With MACE-MPA-0 (machine-learned potential), we obtain for MnCu2Zn [#123] (remark: doubtful: it relaxed to a cell whose proportions differ from the given one's by over 8%) an E_f of 0.02 eV atom⁻¹.
Calculations on Ba2In2O5 [Ima2] (+2% uniaxial strain along [010], other dimensions held) with r2SCAN meta-GGA yield an average nearest-neighbor distance of 2.232 Å, a distance from barium to the closest atom in its first coordination shell of 2.663 Å and a maximum first-shell Ba–neighbour separation r_max of 2.894 Å.
With DFT (PBEsol), we obtain for FeCoPt2Ni2 [P-6m2] (at 6 GPa) a mean atomic volume of 12.0 A^3/atom.
Calculations on LaPb [#221] with WC yield a mean atomic volume of 31.1 A^3/atom.
With rVV10, we obtain for MnGeSe4 [C2/m] (spins alternating (001) planes) a DOS within ~0.4 eV of EF of 0.469 states/eV per atom, a largest atomic spin magnetic moment of 2.745 μ_B and a total energy relative to the ferromagnetically initialized calculation of 38.13 meV per Mn atom.
With r²SCAN+rVV10, we obtain for Li3Ag2Cu [#38] ((001) biaxial strain, ε = -3%) a calculated band-gap energy of 0.00 eV.
With r2SCAN meta-GGA, we obtain for ordered RhAl0.5In0.5 [#164] an E_f of -0.79 eV atom⁻¹.
Calculations on ZrTi5AlP2 [#38] with PBEsol+DMFT yield a maximum PM-phase persistent d-shell moment of 0.130 μ_B, a largest instantaneous d-electron local moment of 1.657 μ_B and a quasiparticle mass enhancement of 1.189.
With r2SCAN meta-GGA, we obtain for Ga7P2As3Sb2 [#8] an absorption edge at α = 10 μm⁻¹ of 2.069 eV, a reflectance at 589 nm of 39.19 %, a n(589 nm) of 4.282, an extinction coefficient at 589 nm of 0.518, a n(193 nm) of 1.201 and an extinction coefficient at 193 nm of 2.647.
Calculations on CdHg3MgSe5 [Imm2] with r²SCAN+D4 yield an absorption edge at α = 10 μm⁻¹ of 2.001 eV, a reflectance at 589 nm of 27.50 %, a n(589 nm) of 3.092, an extinction coefficient at 589 nm of 0.560, a n(193 nm) of 1.974 and an extinction coefficient at 193 nm of 1.495.
Calculations on BaScRhO6 [#163] ((0001) biaxial strain, ε = -3%) with BEEF-vdW (remark: doubtful: the average over energy may be far from the value at the Fermi level itself, and can even change the other way) yield a DOS within ~0.4 eV of EF of 0.619 states/eV per atom and a spin polarisation in the vicinity of the Fermi level of 24.67 %.
Calculations on ordered W1.5Mo1.5Pt [#115] ((001) biaxial strain, ε = -2.4%) with r2SCAN meta-GGA yield a DOS within ~0.2 eV of EF of 0.742 states/eV per atom, a strain energy of 16.24 meV atom⁻¹ and a direction-averaged in-plane stress σip (positive for tension) of -7.261 GPa.
Calculations on ordered Sc3Sn0.5Ge0.5Se2 [#12] with HSE06 hybrid DFT yield a calculated band-gap energy of 0.00 eV.
Calculations on NaFeF6 [R-3] with DFT (PBEsol) (remark: doubtful) yield an orientationally averaged effective hole mass (harmonic average) of 4.421 m0.
Calculations on an ultrathin sheet of InSiTe3 (biaxially strained in plane by -1.5%) with DFT-LDA yield an electron band mass of 0.29 m0.
With r²SCAN+D3(BJ), we obtain for HfW2S8 [#164] a lattice parameter along the a axis of 7.179 Å, a lattice parameter c of 6.227 Å, a ρ of 4.795 g/cc and an average nearest-neighbor distance of 2.202 Å.
Calculations on tristrontium dibismuthide [#167] with r2SCAN meta-GGA yield an orientationally averaged effective hole mass (harmonic average) of 0.347 m0.
Calculations on CuBSi4N4 [#215] with r2SCAN meta-GGA (remark: doubtful: the gap is so narrow that the bands may be inverted) yield an orientationally averaged effective hole mass (harmonic average) of 1.101 m0.
Calculations on Ti2Co3NiSiGe3 [#1] (-1% [100] uniaxial strain) with r²SCAN+SOC yield a calculated band-gap energy of 0.00 eV.
With PET-OMat-S (machine-learned potential), we obtain for BeZnSe2 [#8] (-0.8% [010] uniaxial strain) a mean atomic volume of 20.2 A^3/atom.
With r²SCANh, we obtain for C32H34N2O2Se2 [P-1] a calculated band-gap energy of 1.10 eV.
Calculations on CaLa3Ni2Si2 [#1] (lattice fixed to that of CaLa3Pt2Si2) with HSE06 hybrid DFT yield a DOS within ~0.4 eV of EF of 0.640 states/eV per atom.
Calculations on NaAcPb2S4 [#22] with r²SCANh yield a calculated band-gap energy of 1.85 eV.
With PET-OMat-S (machine-learned potential), we obtain for CuWO3F2 [#11] a mean atomic volume of 13.6 A^3/atom.
With r2SCAN meta-GGA, we obtain for Zr3PdSi3 [#12] (+4.5% (001) biaxial strain, out-of-plane dimension fixed) an average nearest-neighbor distance of 2.616 Å, a distance from palladium to the closest atom in its first coordination shell of 2.469 Å and a maximum first-shell Pd–neighbour separation r_max of 2.555 Å.
Calculations on Ti3Ru5Al2 [#123] with MGGAC (remark: doubtful) yield a DOS within ~0.2 eV of EF of 0.391 states/eV per atom.
Calculations on TaSi6C3Ge4 [#160] with PET-MAD-S 1.6 (machine-learned potential) yield an elastic tensor component C44 of 48.95 GPa, a Poisson's ratio νH in the Hill approximation of 0.288, a longitudinal wave speed cL in a polycrystal of 6.259 km/s, a polycrystalline shear wave velocity of 3.417 km/s and an elastic Debye temperature θD of 444.9 K.
Calculations on TaMoCo3Cu [#160] with r2SCAN meta-GGA yield a mean atomic volume of 12.8 A^3/atom.
Calculations on Ir4CoAl5 [#123] ((001) biaxial strain, ε = -1.2%) with r2SCAN meta-GGA (remark: doubtful: two programs disagree under PBEsol) yield a largest atomic spin magnetic moment of 0.891 μ_B.
With HSE06 hybrid DFT, we obtain for LiNbFeSn [#216] a lattice parameter along the a axis of 6.074 Å, a ρ of 8.134 g/cc, an average nearest-neighbor distance of 2.630 Å, a distance from niobium to the closest atom in its first coordination shell of 2.630 Å and a maximum first-shell Nb–neighbour separation r_max of 2.630 Å.
Calculations on zinc metasilicate [#72] (+1% [001] uniaxial strain) with DFT (PBEsol) yield a strain energy of 0.784 meV atom⁻¹ and a tension-positive uniaxial stress of 1.796 GPa.
Calculations on InGa3Al3As7 [#160] with HSE06 hybrid DFT yield a calculated Eg (direct) of 1.234 eV.